Calculated properties

IGZO in P2/m, Ga-site Ir, cation-ordered structure, total magnetic moment 1 μB for q = +1 and 2 μB for q = 0 by DFT (r2SCAN) (remark: such values missed their lab check) => reorganization energy in charge state +1, from the optimized geometry of charge state 0 1.00 eV, Huang–Rhys factor for lattice relaxation after the charge-state change 0 → +1, evaluated in charge state +1 23, effective harmonic phonon energy of the q = +1 potential energy curve in the +1/0 configuration coordinate diagram 39 meV, effective harmonic phonon energy of the q = 0 potential energy curve in the +1/0 configuration coordinate diagram 31 meV
monoclinic hafnium dioxide in P2_1/c, Hf-site Na, net spin moment: 1 μB for charge -2, 0 μB for charge -3 by HISS (remark: one charge is never the lowest (negative U); such values missed their lab check) => reorganization energy in charge state -2, from the optimized geometry of charge state -3 1.53 eV, Huang–Rhys factor for lattice relaxation after the charge-state change -3 → -2, evaluated in charge state -2 45, effective harmonic phonon energy of the q = -2 potential energy curve in the -2/-3 configuration coordinate diagram 30 meV, reorganization energy in charge state -3, from the optimized geometry of charge state -2 1.76 eV, Huang–Rhys factor for lattice relaxation after the charge-state change -2 → -3, evaluated in charge state -3 50, effective harmonic phonon energy of the q = -3 potential energy curve in the -2/-3 configuration coordinate diagram 31 meV